DFT-PBE predicts that Ta2O5 in Cmmm (+3% uniaxial strain along [100]) has a longest distance from Ta to its first shell of neighbours of 2.192 Å and a mean transverse strain of -0.806 %. DFT (LDA) gives PdAu2Al2Sb in P-4m2 a computed band gap of 0.00 eV. CHGNet 0.3.0 (machine-learned potential) predicts that Al4AsPSb2 in Pm (at 3 GPa) has a volume of 24.2 Å³ per atom. PET-OMat-S (machine-learned potential) gives CoZnSn8 in C222 a lowest optical phonon at the zone centre (negative if imaginary) of 38.16 cm⁻¹. hybrid DFT (HSE06) gives a 2D sheet of indium monoselenide (both in-plane lattice constants changed by +0.5%) a computed band gap of 2.14 eV. DFT (r2SCAN) predicts that ZrHfCo4Si4 in #123 (uniaxial strain ∥ [110]: +3.6%, transverse dimensions constant) has a density of states within about 0.2 eV of the Fermi level of 0.550 states/eV per atom, an energy relative to the unstrained cell of 18.26 meV/atom and a uniaxial stress, positive in tension of 11.70 GPa. PBE+D3(BJ) gives ordered Mg0.4Zn0.6Se in #160 (remark: doubtful: it includes the strain energy of another functional's geometry) a formation energy of -0.87 eV per atom. AM05 predicts that C15 Pd2Ca (at a pressure of 1.5 GPa) has a volume of 18.1 Å³ per atom. SevenNet-l3i5 (machine-learned potential) predicts that wurtzite GaP in P63mc (+1.8% shear strain between [0001] and [11-20]) has an energy relative to the unstrained cell of 0.692 meV/atom and a shear stress of 0.589 GPa. hybrid DFT (HSE06) predicts that a 2D sheet of iron(II) sulfide (remark: doubtful: this k-mesh is coarse for a metal) has a work function of 4.96 eV. SevenNet-l3i5 (machine-learned potential) gives Al4CoRhIr2 in #123 a lowest optical phonon at the zone centre (negative if imaginary) of 90.53 cm⁻¹. DFT-PBEsol predicts that MnFePt2Ni4 in C2/m (+2.25% uniaxial strain along [001]) has a density of states within about 0.2 eV of the Fermi level of 0.740 states/eV per atom, a spin polarisation near the Fermi level of -39.84 % and a largest spin moment on one atom of 3.415 μB. hybrid DFT (HSE06) predicts that AgKO in #216 has a computed smallest direct gap of 0.908 eV. GFN1-xTB (tight binding) gives SiC in P-6m2 (+2.4% biaxial strain in the (0001) plane) (remark: doubtful) a hole mass (harmonic mean over directions) of 1.751 m_e. When unstrained SiC (4H, P63mc) is measured, the hole mass is 1 m_e (300 K). PET-OMat-S (machine-learned potential) predicts that AgTi2 in #139 has a volume of 17.3 Å³ per atom. rev-vdW-DF2 gives WMo3Te8 in Imm2 (+2.4% uniaxial strain along [001]) a lattice constant a of 3.518 Å, a lattice constant b of 28.00 Å, a lattice constant c of 6.270 Å, a density of 8.027 g/cm³, a mean distance to the nearest neighbour of 2.733 Å and a shortest distance from W to its first shell of neighbours of 2.737 Å. DFT-PBEsol predicts that lanthanum vanadite in #167 (sheared by +1.5% between the [11-20] and [1-100] axes) has a density of states within about 0.2 eV of the Fermi level of 0.562 states/eV per atom, a spin polarisation near the Fermi level of 94.11 % and a largest spin moment on one atom of 1.713 μB. When unstrained LaVO3 (phase not stated) is measured, the ordered moment is 1.3 μB (for V, C-type antiferromagnetic phase, approximate). PET-OMat-S (machine-learned potential) gives Ni7PtCo2Fe2 in #25 a volume of 11.4 Å³ per atom. DFT-PBEsol predicts that W3HfC2 in #194 has a formation energy of 0.10 eV per atom. revTPSS predicts that Hf3Zr5N8 in P-6m2 (P-6m2 order with 38% unlike pairs) (remark: doubtful: it includes the strain energy of another functional's geometry) has a formation energy of -1.83 eV per atom. PET-OMat-S (machine-learned potential) predicts that AgCo2Ta in #225 has a shear modulus (Hill average) of 54.74 GPa, a Young's modulus (Hill average) of 150.1 GPa, an elastic constant C11 of 222.1 GPa, an elastic constant C12 of 180.3 GPa, an elastic constant C44 of 101.9 GPa and a Poisson's ratio (Hill average) of 0.371. DFT (r2SCAN) gives AuLiCl2 in #166 (constrained to the LiAgCl2 lattice) a computed smallest direct gap of 1.968 eV. DFT-PBE gives antiperovskite AlGd3C a net magnetic moment of 4.25 μB per atom. LDA+SOC gives a sheet of Bi2S3 a computed band gap of 0.68 eV. DFT-PBE gives AlHf2VO8 in I-4 a lattice constant a of 4.889 Å, a lattice constant c of 10.45 Å, a density of 7.482 g/cm³ and a mean distance to the nearest neighbour of 1.842 Å. GFN1-xTB (tight binding) predicts that W3MoS8 in Pmm2 (-1.2% biaxial strain in the (010) plane) has a volume of 16.8 Å³ per atom. revPBE predicts that ordered Mo0.5W0.5O3 in #99 has a computed smallest direct gap of 0.265 eV. DFT (LDA) predicts that ordered Zr0.75Hf0.25O2 in #38 has a volume of 10.8 Å³ per atom. DFT-PBEsol predicts that delta′-niobium nitride in #194 (ε_biax = -1% in the (10-10) plane) has a lattice constant c of 5.451 Å, a density of 8.633 g/cm³, a mean distance to the nearest neighbour of 2.178 Å, a shortest distance from N to its first shell of neighbours of 2.178 Å, a longest distance from N to its first shell of neighbours of 2.190 Å and a strain normal to the (10-10) plane of 0.640 %. Measurements on unstrained NbN (hexagonal) find a density of 8.4 g/cm³. Measurements on unstrained NbN (δ (NbN II), hexagonal, P63/mmc) find a = 2.968, c = 5.535 Å (X-ray powder diffraction). DFT-PBE gives V2BiGdO8 in #119 a volume of 14.4 Å³ per atom. hybrid DFT (HSE06) gives a 2D sheet of cadmium iodide a computed smallest direct gap of 3.742 eV. DFT (LDA) predicts that In2Ag2NF in #99 (at a pressure of 10 GPa) has a density of states within about 0.2 eV of the Fermi level of 0.129 states/eV per atom.